First-principles data

Q: What does r2SCAN + SOC give for CB electrons in CaRu2P2 (calcium ruthenium phosphide) in No. 139 (remark: The undoped crystal's own electrons and holes change the coefficient by 10 μV/K or more up to 10²¹ per cm³ at 300 K, up to 10²¹ at 600 K and up to 10²¹ at 900 K, and the second set's often at heavier doping and lower temperature too. Those values hang on the overlap, and on giving electrons and holes the same relaxation time. r2SCAN can close a real gap. HSE06 gives these bands no gap)?
A: The Seebeck coefficient S at T = 900 K and doping concentration 1e+18 cm⁻³ is -2 μV/K, the Seebeck coefficient S at T = 900 K and doping concentration 1e+19 cm⁻³ is -2 μV/K, the Seebeck coefficient S at T = 900 K and doping concentration 1e+20 cm⁻³ is -2 μV/K and the Seebeck coefficient S at T = 900 K and doping concentration 1e+21 cm⁻³ is -2 μV/K.

Q: What does HSE06 + SOC give for CB electrons in Ba6OSe3S2 in No. 12?
A: The Seebeck coefficient S at room temperature and doping concentration 1e+18 cm⁻³ is -464 μV/K, the Seebeck coefficient S at room temperature and doping concentration 1e+19 cm⁻³ is -276 μV/K, the Seebeck coefficient S at room temperature and doping concentration 1e+20 cm⁻³ is -125 μV/K and the Seebeck coefficient S at room temperature and doping concentration 1e+21 cm⁻³ is -29 μV/K.